DFT results

| formula | symmetry | case | method | remark | electron affinity χ [eV] |
|---|---|---|---|---|---|
| Ca2RhF8 | C2/m | (001) surface, 12.7 Å film | HSE12s | doubtful: this k-mesh is coarse for a metal | 5.92 |
| Ba$_2$OHI | - | (100) slab, about 12 Å thick (on the ordered crystal's own axes), with Ca for the outermost Ba | HSE06 | - | 1.49 |
| trigonal Ga$_2$Mg$_2$S$_5$ | P-3m1 | 2D form, 2 layers | HISS | - | 3.47 |
| orthorhombic SrRbCl3 | Pnma | (001)-oriented surface, film thickness 11.4 Å | HISS | - | 1.70 |
| monoclinic ZrCu$_2$S$_3$ | P2$_1$/m | 2D form, 1 layer | rVV10 | - | 4.84 |
| orthorhombic NiCo$_2$Rb$_2$S$_4$(110) surface | Fmmm | 4.9 Å film | HSE06 | - | 2.04 |
| plumbous iodide | - | 2D form | HISS | - | 3.82 |
| tetragonal ordered Cd$_{0.2}$Hg$_{0.8}$Se$_{0.8}$Te$_{0.2}$(100) surface | I-4m2 | 4.4 Å film | PBEsol | - | 4.11 |
| hexagonal nickel(IV) oxide | P6$_3$mc | 2D form, 2 layers | rVV10 | - | 7.16 |
| cubic dicesium cerium hexachloride(111) surface | Fm-3m | 12.2 Å film | r²SCAN | - | 5.35 |
| hexagonal WSc$_6$Sb$_2$(10-10) surface | P-62m | 13.1 Å film | mBEEF | - | 3.12 |
| rhombohedral indium(II) telluride | R-3m | 2D form, 3 layers | HSEsol | - | 4.05 |